Calculations on Cl(O)-V(O) in monoclinic zirconia (P21/c, #14) (charge +2, spin 1/2, on the O site with 3 Zr at a mean 2.09 Å and the O site with 3 Zr at a mean 2.09 Å, about C1 symmetry, nucleus: Zr with 5 O at 2.02 to 2.14 Å and 1 Cl at 2.43 Å, 3.61 Å from the atom with the most spin) with DD-PBE0 on HSE06 geometries (remark: not checked against measurements; the sign means little, as η is near 1) yield a quadrupole interaction constant eQV_zz/h for zirconium-91 of 52.0 MHz.